First-principles data

With r2SCAN+rVV10 shifted to the HSE06 gap, we obtain for Bi3Te4O10Cl5 (space group C2/m) an onset of direct absorption at 1 per μm of 3.91 eV, a calculated onset above band gap of 0.41 eV, an onset of direct absorption at 10 per μm of 4.20 eV, a direct absorption at 589 nm of 0.00 per μm and an efficiency of an ideal solar cell 0.5 μm thick by direct absorption of 0.2 %.
Calculations on V3S (space group I-42m) with r2SCAN yield a shear modulus of 103 GPa, a Young's modulus of 267 GPa, a Poisson ratio of 0.29, a density of 6.15 g/cm³, a hydrostatic bulk modulus of 212 GPa and a universal anisotropy index of 0.12.
Calculations on Ba2ZnBiAs (space group Cmc21) with r2SCAN+rVV10 yield a sunlight absorbed by an opaque piece of 62 %, a daylight through a 10 nm film of 30 %, a width of hyperbolic range of 0.00 eV and a mean interband ε2 from 800 to 2500 nm of 3.5.
With r2SCAN+rVV10, we obtain for La4PTe2S (space group P2/m) a states at Fermi level with spin-orbit coupling of 0.44 per eV per atom.
Calculations on Mo2Ir3Zn (space group P4/mmm) with r2SCAN yield an electrons per atom (filled shells, Mo 4d) of 5.1, a band centre from the Fermi level (filled shells, Mo 4d) of -3.05 eV, an electrons per atom (filled shells, Ir 5d) of 8.0, a band centre from the Fermi level (filled shells, Ir 5d) of -3.24 eV, an electrons per atom (filled shells, Zn 3d) of 9.9 and a band centre from the Fermi level (filled shells, Zn 3d) of -7.21 eV.
With r2SCAN, we obtain for Ca3Ga2N4 (space group C2/c) an electrons per atom (filled shells, Ga 4s) of 0.8, a band centre from the valence band top (filled shells, Ga 4s) of -7.67 eV, an electrons per atom (filled shells, Ga 4p) of 1.0, a band centre from the valence band top (filled shells, Ga 4p) of -2.98 eV, an electrons per atom (filled shells, N 2p) of 4.5 and a band centre from the valence band top (filled shells, N 2p) of -1.94 eV.
Calculations on Mg2Ir2Sn (space group Immm) with r2SCAN yield a states at the Fermi level per eV per atom of its element (Ir 5d) of 0.59, a states at the Fermi level per eV per atom of its element (Sn 5s) of 0.074 and a states at the Fermi level per eV per atom of its element (Sn 5p) of 0.35.
With r2SCAN+rVV10, we obtain for RbAuBr2Cl (space group C2/m) a shear modulus of 6.0 GPa, a Young's modulus of 16.4 GPa, a Poisson ratio of 0.36, a density of 5.15 g/cm³, a hydrostatic bulk modulus of 19.5 GPa and a universal anisotropy index of 4.3.
With r2SCAN, we obtain for BaMg2Ga4Al (space group R-3m) an absorption of a small sphere in water (400 to 700 nm) of 9.2 μm²/μm³ and an absorption of a small sphere in water (700 to 1350 nm) of 2.4 μm²/μm³.
With r2SCAN, we obtain for BaNiS2 (space group Cmcm) a mean Bader basin volume (Ba) of 26.8 Å³, a mean Bader basin volume (Ni) of 14.9 Å³ and a mean Bader basin volume (S) of 27.1 Å³.
Calculations on CaBiCuSe3 (space group P21/m) with r2SCAN+rVV10 yield an elastic constant (C46) of 0.4 GPa.
Calculations on Y2Pd2O5 (space group P42/m) with r2SCAN shifted to the HSE06 gap yield a refractive index at long wavelengths of 2.40, an electronic permittivity of 5.76, a refractive index at 589 nm of 2.52, a birefringence at long wavelengths of 0.193, a birefringence at 589 nm of 0.252 and a Abbe number of 14.
Calculations on Ag3ZnAl3 (space group R3m) with r2SCAN yield a field gradient Vzz (Ag) of 2.81 ×10²¹ V/m², a field gradient's asymmetry (Ag) of 0.41, a field gradient Vzz (Zn) of 4.09 ×10²¹ V/m², a field gradient's asymmetry (Zn) of 0.00, a quadrupole coupling size (Zn) of 12.1 MHz and a highest NQR line (Zn) of 3.62 MHz.
Calculations on PbInTiI6 (space group P1) with r2SCAN+U+rVV10 shifted to the HSE06 gap yield a calculated onset above band gap of 0.03 eV, an onset of direct absorption at 10 per μm of 2.73 eV, a direct absorption at 589 nm of 4.6 per μm and an efficiency of an ideal solar cell 0.5 μm thick by direct absorption of 22.6 %.
With r2SCAN, we obtain for ScHf5Si4 (space group P4/m) a field gradient Vzz (Sc) of 0.23 ×10²¹ V/m², a field gradient's asymmetry (Sc) of 0.00, a quadrupole coupling size (Sc) of 1.23 MHz, a highest NQR line (Sc) of 0.263 MHz, a field gradient Vzz (Si) of 2.05 ×10²¹ V/m² and a field gradient's asymmetry (Si) of 0.03.
With r2SCAN, we obtain for LaMn4Ge6 (space group Cm) a volume of 18.3 Å³/atom.
With r2SCAN+SOC, we obtain for Na2SiH6 (space group Fm-3m) a valence spin splitting of 0.00 meV, a valence spin splitting coefficient α of 0.00 eV Å, a conduction spin splitting of 0.00 meV and a conduction spin splitting coefficient α of 0.00 eV Å.
Calculations on YSbAt6 (space group C2) with r2SCAN+rVV10 yield a mean Bader charge (Y) of 1.89 e, a mean Bader charge (Sb) of 0.83 e and a mean Bader charge (At) of -0.45 e.
Calculations on CaPt3 (space group R-3m) with r2SCAN yield a formation energy of -0.82 eV/atom.
With r2SCAN, we obtain for Ti2FeRh2CuAl2 (space group P-4m2) a mean Bader charge (Ti) of 1.43 e, a mean Bader charge (Fe) of -0.82 e, a mean Bader charge (Rh) of -2.23 e, a mean Bader charge (Cu) of -0.81 e and a mean Bader charge (Al) of 1.62 e.
With r2SCAN, we obtain for Sr2CuS3 (space group Immm) an electrons per atom (filled shells, Cu 3d) of 9.5, a band centre from the Fermi level (filled shells, Cu 3d) of -3.02 eV, an electrons per atom (filled shells, S 3p) of 5.2 and a band centre from the Fermi level (filled shells, S 3p) of -2.61 eV.
Calculations on RbPuO3(SeO3) (space group P1) with r2SCAN yield an energy above hull of 146 meV/atom, a cohesive energy of 4.42 eV/atom, a density of 4.73 g/cm³ and a formation energy with spin-orbit coupling of -1.852 eV/atom.
With r2SCAN+U, we obtain for Mg30MnCrO32 (space group P4/mmm) a mean Bader charge (Mg) of 1.74 e, a mean Bader charge (Mn) of 1.46 e, a mean Bader charge (Cr) of 1.41 e and a mean Bader charge (O) of -1.72 e.
With r2SCAN, we obtain for ScNiGaN (space group P4/nmm) a unscreened plasma energy of free electrons of 4.10 eV, a least unscreened plasma energy over polarisations of 3.57 eV, a lowest plasmon of 11.41 eV, a sunlight absorbed by an opaque piece of 52 %, a daylight through a 10 nm film of 33 % and a width of hyperbolic range of 0.00 eV.
Calculations on HfPdAs2 (space group P4/nmm) with r2SCAN yield a states at the Fermi level per eV per atom of its element (Hf 5d) of 0.46, a states at the Fermi level per eV per atom of its element (Pd 4d) of 0.99, a states at the Fermi level per eV per atom of its element (As 4s) of 0.029 and a states at the Fermi level per eV per atom of its element (As 4p) of 0.40.
With r2SCAN+rVV10, we obtain for Cs4PdP2S8 (space group P-1) an energy above hull of 5 meV/atom, a cohesive energy of 3.66 eV/atom and a density of 3.54 g/cm³.
With r2SCAN, we obtain for WPd4Pt (space group P2/m) an interband ε2 (3 eV) of 16 and an interband ε2 (5 eV) of 6.5.
Calculations on Y2Co2Ag (space group P4/mbm) with r2SCAN yield an electrons per atom (filled shells, Y 4d) of 2.2, a band centre from the Fermi level (filled shells, Y 4d) of -2.01 eV, an electrons per atom (filled shells, Co 3d) of 7.9, a band centre from the Fermi level (filled shells, Co 3d) of -2.00 eV, an electrons per atom (filled shells, Ag 4d) of 9.8 and a band centre from the Fermi level (filled shells, Ag 4d) of -4.99 eV.
Calculations on PbU2S5 (space group P21/c) with HSE06 yield a calculated band gap of 1.88 eV.
Calculations on Th4PaO10 (space group I4/m) with r2SCAN yield a magnetisation of 0.054 T.
Calculations on TaZnGaAl (space group I-4m2) with r2SCAN (remark: metallic, and in good metals electrons carry most of the heat) yield an electronic thermal conductivity by Wiedemann Franz at 300 K of 49 W/(m K), a bulk over shear modulus of 1.49, a longitudinal sound speed of 5.32 km/s, a transverse sound speed of 3.16 km/s, a mean sound speed of 3.50 km/s, a Debye temperature of 419 K and a minimum lattice thermal conductivity of 1.0 W/(m K).
With r2SCAN+U, we obtain for LiCdMnCl6 (space group P42nm) a magnetic moment of 0.00 μB/atom.